DFT results

AlHI2 on Mo(110) was studied in RPBE//rev-vdW-DF2 (remark: the same calculation in rev-vdW-DF2 missed its lab check on binding energies; a bond is so stretched that an adsorbate may be little more than its pieces; some starts fell apart, so it may be short-lived), where its adsorption free energy in the harmonic approximation at 200 °C and 10 Pa equals -1.50 eV, its adsorption free energy in the harmonic approximation at 300 °C and 10 Pa equals -1.24 eV and its adsorption free energy in the harmonic approximation at 400 °C and 10 Pa equals -0.97 eV.